DFT results

| compound | symmetry | system | method | result |
|---|---|---|---|---|
| AlTaN2 | P-3m1 | - | DFT (PBE) | volume 10 Å³ per atom |
| SnGeTe2 | Pmn21 | (010)-plane biaxial strain: -2.25% | rVV10 | lattice constant a 4.298 Å; lattice constant b 12.36 Å; lattice constant c 4.646 Å; density 6.007 g/cm³; mean distance to the nearest neighbour 2.924 Å; shortest distance from Te to its first shell of neighbours 2.817 Å |